Calculated properties

CrMoRu6 (P-6m2) by SevenNet-l3i5 (machine-learned potential) → G_VRH 79.98 GPa, aggregate Young's modulus Y (VRH) 220.0 GPa, maximum zone-centre vibrational frequency of the computational cell 229.4 1/cm, enthalpy of mixing ΔH_mix from the P63/mmc end members CrRu3 and MoRu3 3.631 meV/atom, polycrystalline Poisson's ratio ν (Hill average) 0.375, polycrystalline longitudinal sound velocity 5.977 km s⁻¹
Mo3VNb (Cmcm) by PET-MAD-S 1.6 (machine-learned potential) → G_VRH 71.04 GPa, aggregate Young's modulus Y (VRH) 186.7 GPa, polycrystalline Poisson's ratio ν (Hill average) 0.314, polycrystalline longitudinal sound velocity 5.348 km s⁻¹, polycrystalline transverse sound velocity 2.785 km s⁻¹, ΘD (elastic) 370.9 K
GaSc2F9 (P-3m1) by DFT (PBEsol) → G_VRH 46.29 GPa, aggregate Young's modulus Y (VRH) 120.9 GPa, maximum zone-centre vibrational frequency of the computational cell 665.7 1/cm, enthalpy of mixing ΔH_mix from the Pm-3m end members ScF3 and GaF3 -10.45 meV/atom, polycrystalline Poisson's ratio ν (Hill average) 0.306, polycrystalline longitudinal sound velocity 7.441 km s⁻¹
Cu6Pt7NiCo2 (P1) by EAM (force field) → G_VRH 54.14 GPa, aggregate Young's modulus Y (VRH) 147.5 GPa, maximum zone-centre vibrational frequency of the computational cell 258.6 1/cm, enthalpy of mixing ΔH_mix from the Cm end members CoNi4Cu3 and CoPt4Cu3 -30.38 meV/atom, polycrystalline Poisson's ratio ν (Hill average) 0.362, polycrystalline longitudinal sound velocity 4.008 km s⁻¹